Computed values

- gas-phase ligand-exchange reaction AlH(CH3)2 + SiH2Cl2 → AlH(CH3)Cl + SiH2ClCH3: PBE0-D3(BJ)//ωB97X-D3(BJ) (remark: not checked against measurements) activation enthalpy at 298 K (from separated reactants, singlet path) 51.1 kJ/mol
- clean cobalt (0001) surface, ordered monolayer of the thiol C8H18S (R-SH → RS* + ½ H2, R = octyl), Γ = 4.76 molecules nm⁻², 1/cell: BEEF-vdW on rev-vdW-DF2 geometries (remark: not checked against measurements; uncertain by about 0.2 μB) change in the ferromagnetic slab's spin moment on coating -0.5 μB per molecule
- CH3C(CH2)O + O → CH3C(CH)O + OH reaction with all species adsorbed on Mo(110): optB88-vdW//rev-vdW-DF2 (remark: the same calculation in rev-vdW-DF2 missed its lab check) activation barrier from the separately adsorbed reactants 1.39 eV
- the gas-phase dissociative ionization e⁻ + Ni(OAc)2 → Ni(OAc)⁺ + OAc + 2 e⁻: ωB97M-V//ωB97X-D3(BJ) (remark: not checked against measurements; a ground state's spin is unsure) thermochemical threshold energy at 0 K 12.16 eV
- clean (110)-oriented RuAl surface, C atom (bonded to 2 H and 2 C) of intact adsorbed CpH, surface coverage 1.00 nm⁻²: r2SCAN ΔSCF on r2SCAN+rVV10 geometries (remark: not checked against measurements) core-level C 1s binding-energy shift (relative to C bonded to 2 H and 2 C in gaseous CpH, after adding the adsorbate-free surface's work function) -1.83 eV, initial-state part of the C 1s shift (relative to C bonded to 2 H and 2 C in gaseous CpH, after adding the adsorbate-free surface's work function) 0.83 eV, final-state (screening) part of the C 1s shift (relative to C bonded to 2 H and 2 C in gaseous CpH, after adding the adsorbate-free surface's work function) -2.66 eV
- Zr3Cu2Zn (Fd-3m), cell and coordinates from the r²SCAN meta-GGA: r2SCAN + spin-orbit coupling mean Fermi velocity 2.02 ×10⁵ m/s
- regular C-C bond with added O near the interface of SiO2 on the polar faces of 4H-SiC (model 4), at a depth of 1.1 Å in 4H-SiC, measured from interface 1 between its Si face (0001) and SiO2: HSE (remark: one site in one model; the passivant doesn't stay bonded at the defect; the defect moves or rebonds away from this site) net spin moment (charge state +2) 0.00 μB, length of the O atom's shortest bond, to Si (charge state +2) 1.779 Å, intrinsic atomic orbital (IAO) charge of the O atom (charge state +2) -0.80 e
- substitutional N on the O site in amorphous Ga-Zn-O (Ga:Zn = 5:1), charge +1, as N bonded to an O, with O bonded to Ga at 1.87 Å, Ga at 2.14 Å, and N bonded to Ga at 1.89 Å, Ga at 2.02 Å, Ga at 2.10 Å: r²SCAN (remark: a learned potential made the glass) O-N bond length 1.522 Å, highest harmonic wavenumber of the defect's atoms, with the host held 788 cm-1, Bader charge of that O -0.91 e, Bader charge of that N -0.95 e
- the reaction Ir(CH2CHCH2)(CH2CHCH)* → Ir(CH2CHCH2)* + CH2CHCH* on Ir(111): RPBE//rev-vdW-DF2 (remark: this method puts whole depositions too far uphill) reaction energy (each species adsorbed separately) -0.21 eV
- amorphous In-Ga-Zn oxide (In:Ga:Zn = 2:1:2), O atom (neighbours Ga at 1.83 Å (which has 4 O), Ga at 1.86 Å (3 O), Zn at 1.93 Å (4 O); 2.71 Å from the defect) at an O vacancy (charge 0; the missing O was bonded to 3 In and 1 Ga; nearest metals Ga at 1.8 Å, In at 2.0 Å, In at 2.4 Å, In at 2.5 Å and Ga at 3.5 Å): HSE06 on r2SCAN geometries (remark: such values missed their lab check; a learned potential made the glass) quadrupole coupling C_Q of ¹⁷O 4.20 MHz, field-gradient asymmetry η 0.41
- amorphous SiO2 with 4.1 OH per nm², reaction O-H* + HfCl4 → O-HfCl3* + HCl at a full inhibitor layer of butylphosphonic acid (bound by BuPO3H2 + OH* → PC4H10O3* + H2O; 3.4 per nm²), 1.45 nm² cell: r2SCAN+rVV10 (remark: not checked against measurements; an unconfirmed saddle; one patch of a glass that a learned potential made; the slab has a lower form) transition-state energy (relative to the separated reactants) 0.52 eV, activation barrier (from the adsorbed state) 2.53 eV, shift of the transition-state energy by the inhibitor (inhibited less uninhibited surface, each at its best site) 1.25 eV
- amorphous In-Zn-O with In:Zn = 5:1, O atom (bonded to 2 In and 1 Zn; 1.83 Å from the defect) at an O vacancy holding two H (charge +2; as one H on metal and a hydroxyl; the missing O was bonded to 3 In; nearest metals In at 2.1 Å, In at 2.1 Å, In at 2.3 Å, In at 3.4 Å and In at 3.6 Å): r²SCAN (remark: such values missed their lab check; a learned potential made the glass; includes a lasting rearrangement of the glass) quadrupole coupling C_Q of ¹⁷O -4.37 MHz, field-gradient asymmetry η 0.28
- a Si dangling bond (backed by two N and one O) near the interface of Si4O5N2 on Si(001), 1.9 Å into the amorphous Si4O5N2 from interface 1, total charge 0, reaction: Si-H + HCl → Si-Cl + H2: r²SCAN (remark: one path at one site in one model; only H's modes are counted; not checked against measurements) zero-point correction to the forward barrier (with hydrogen) -0.063 eV, zero-point correction to the forward barrier (with deuterium) -0.044 eV, zero-point correction to the reverse barrier (with hydrogen) 0.069 eV, zero-point correction to the reverse barrier (with deuterium) 0.049 eV, zero-point correction to the reaction energy (with hydrogen) -0.132 eV, zero-point correction to the reaction energy (with deuterium) -0.093 eV
- a-Si3N4 with 4.3 NH2/nm² and 4.3 NH/nm², reaction N-H* + Ru(tmm)(CO)3 → N-Ru(CO)3(tmm·H)* (Ru(tmm)(CO)3 = tricarbonyl(trimethylenemethane)ruthenium) at a full inhibitor layer of trichloro(propyl)silane (bound by Si(nPr)Cl3 + H* → SiC3H7Cl2* + HCl; 2.6 per nm²), A = 1.16 nm², P = 10 Pa: transition-state theory on HSE06-D3(BJ)//r2SCAN+rVV10 (remark: not checked against measurements; a higher saddle may lie on the way; from a constrained structure, not a true saddle; its edge-sharing tetrahedra may be unusually reactive; one patch of a glass that a learned potential made; the slab has a lower form; with estimated vibrations) log10 of the rate constant of the reaction from the adsorbed state in s⁻¹ (250 °C) -15.7
- α-Al2O3 (R-3c), Ge substituting for Al neighboring an Al-site vacancy, in the q = -2 charge state: r²SCAN Bader charge of Al (one atom 1.1 Å from the defect's centre) 2.52 e, Bader charge of O (mean over 3 atoms 1.7 Å from the defect's centre) -1.68 e, Bader charge of O (mean over 3 atoms 2.6 Å from the defect's centre) -1.68 e, Bader charge of O (mean over 3 atoms 2.7 Å from the defect's centre) -1.53 e, Bader charge of O (mean over 3 atoms 4.6 Å from the defect's centre) -1.56 e, Bader charge of O (mean over 3 atoms 4.7 Å from the defect's centre) -1.65 e
- O vacancy near the interface of nitrided SiO2 on Si(001), 1.2 Å into the amorphous SiO2 from interface 1, total charge 0, reaction: Si-Si + H2 → Si-H + H-Si: RPBE + transition-state theory with a kT/h prefactor (remark: one path at one site in one model; not checked against measurements) log10 of the zero-point-corrected forward rate per second (at 125 °C) -19.7, log10 of the zero-point-corrected forward rate per second (at 400 °C) -6.1, log10 of the zero-point-corrected reverse rate per second (at 125 °C) -10.0, log10 of the zero-point-corrected reverse rate per second (at 400 °C) -0.4
- GaN (zinc blende, compensating vacancies: 2.08% of cation sites, 2.08% of N sites), Ga47N47 supercell, zero stress: r2SCAN+rVV10 (remark: not checked against measurements; a structure wasn't relaxed in its final electronic state; sensitive to the k-mesh or electronic state) energy relative to the wurtzite phase 14.1 meV per formula unit
- bare Al(111) surface, surface Al atom (bonded to 6 Al, and to F of the adsorbate; 0.4 Å above the adsorbate-free surface's top heavy atom) beside reacted CF2 (split into CF (on Al) and F (on Al)), surface coverage 0.91 nm⁻²: r2SCAN on r2SCAN+rVV10 geometries (remark: other products may be lower) Bader charge of Al (ground state) 1.03 e, Bader charge of Al (with the core hole, counting its charge) -0.20 e
- dissociation of gaseous YCl3(AsH3) into YCl3 and AsH3: r2SCAN-D4//ωB97X-D3(BJ) (remark: not checked against measurements) bond dissociation energy at 0 K 0.71 eV
- gas-phase reaction Fe(CO)4(NH3) → Fe(CO)3(NH3) + CO: a collision-limit estimate on ωB97M-V//PBE0-D3(BJ) (remark: not checked against measurements; unsure, as CCSD(T) disagrees; a ground state's spin is unsure) log10 of an upper bound on the high-pressure rate constant in s⁻¹ (200 °C) 9.1, log10 of an upper bound on the high-pressure rate constant in s⁻¹ (300 °C) 10.8, log10 of an upper bound on the high-pressure rate constant in s⁻¹ (400 °C) 12.1
- Pd2Si (P-62m), oxygen atoms inserted at random interstitial positions, c = 5.8/100 per lattice site: GGA-PBEsol (remark: many defects may have changed form on relaxing; a cell changed shape, which a film might not allow) density 9.31 g/cm³, volume change from the perfect crystal with as many sites (uncertain by 0.5 points or more) 4.3 %
- complexation equilibrium [Sn(H2O)5]²⁺ + C2H4NO2⁻ ⇌ [Sn(C2H4NO2)(H2O)2]⁺ + 3 H2O in water, ligand, in any protonation state: glycinate: DLPNO-CCSD(T)/CBS//B3LYP-D4 plus ωB97M-V/SMD solvation with no outer waters (remark: the same calculation in ωB97M-V/SMD missed its lab check; the method's mean absolute error on like measurements is 9.5 log units) log10 of the binding constant at 25 °C 20.3
- V–Cr pair (neutral atoms, isolated), lowest-lying state found, rV(r)/(Z_1Z_2) in atomic units: scalar-relativistic r2SCAN (remark: not checked against measurements) screening function (0.2 Å apart) 0.260, screening function (0.25 Å apart) 0.201, screening function (0.3 Å apart) 0.154, screening function (0.35 Å apart) 0.120, screening function (0.4 Å apart) 0.0961, screening function (0.45 Å apart) 0.0786
- Ti2N (P4_2/mnm), Mo substituting for Ti: RPBE on r2SCAN geometries (remark: not checked against measurements) solution energy (against bulk Mo and bulk Ti) 1.24 eV
- (100) crystal plane of beta-phase ZrF4, as a surface, reaction Zr* + 4 F* + 2 NH3(g) → Zr vacancy + ZrF4(NH3)2(g) at a top Zr atom (originally bonded to 6 F), periodic surface cell, 1.54 nm² in area: RPBE//r2SCAN+rVV10 (remark: not checked against measurements) overall reaction energy per atom removed -0.49 eV
- interstitially incorporated Cu in amorphous SrTiO3, charge state q = +1, arithmetic mean over cells: r²SCAN (remark: a learned potential made the glass) Bader charge of Cu (at the start of migration) 0.58 e, net spin moment (at the start of migration) 0 μB, distance from Cu to its nearest atom (at the start of migration) 1.79 Å, strain energy of the glass (at the start of migration) 0.83 eV
- a-InGaZnO4 (6.9 OH/nm²), reaction [C4H9S]* + Hf(NMe2)4 → NMe2* + [C4H9S]Hf(NMe2)3 (Hf(NMe2)4 = tetrakis(dimethylamido)hafnium) at a full inhibitor layer of butanethiol (bound by BuSH + OH* → C4H9S* + H2O; 5.2 per nm²), less one molecule per cell,, A = 1.16 nm², P = 10 Pa: transition-state theory on HSE06-D3(BJ)//r2SCAN+rVV10 (remark: not checked against measurements; from a constrained structure, not a true saddle; one patch of a glass that a learned potential made; the slab has a lower form; with estimated vibrations) log10 of the net rate per site in s⁻¹, ignoring competing reactions (150 °C) -19.3, log10 of the net rate per site in s⁻¹, ignoring competing reactions (250 °C) -16.6, log10 of the net rate per site in s⁻¹, ignoring competing reactions (350 °C) -14.8
- gaseous MnCl(CO)5, name: pentacarbonylchloromanganese: r2SCAN-D4//ωB97X-D3(BJ) (remark: not checked against measurements; the double hybrid and the other functionals disagree) vertical ionization energy 8.87 eV, vertical electron affinity 0.82 eV
- Ru(0001), with a quarter layer of O in hcp hollows (2×2), surface O atom (bonded to 2 Ru, and to Si of the adsorbate; 0.5 Å above the adsorbate-free surface's top heavy atom) beside reacted Si2Cl6 (split into Cl4Si2 (on O and Ru) and 2 × Cl (on Ru)), coverage 0.99 per nm²: r2SCAN+rVV10 (remark: other products may be lower) shortest bond length O-Ru 2.11 Å, longest bond length O-Ru 2.30 Å, bond length O-Si (to the adsorbate) 1.62 Å
- the gas-phase dissociative electron attachment e⁻ + RuO2Br → RuOBr + O⁻: ωB97M-V//ωB97X-D3(BJ) (remark: not checked against measurements; unsure, as CCSD(T) disagrees; a ground state's spin is unsure) thermochemical threshold energy at 0 K 3.15 eV
- Pca2_1 Hf0.5Zr0.5O2:(Y,Gd) with 3.12% Y and 3.12% Gd on the cation sublattice and 1.56% charge-compensating V_O on the O sublattice, no applied stress, Hf15Zr15YGdO63 quasirandom supercell (one configuration), homogeneous reversal via polar-spacer layer interchange: HSE06 on r2SCAN+rVV10 geometries (remark: not checked against measurements) switching barrier 46.2 meV per formula unit
- reaction LaCl2Br(g) + e⁻ → LaCl2⁺(g) + Br⁻(g) + e⁻: ωB97M-V//ωB97X-D3(BJ) (remark: not checked against measurements) thermochemical threshold energy at 0 K 7.31 eV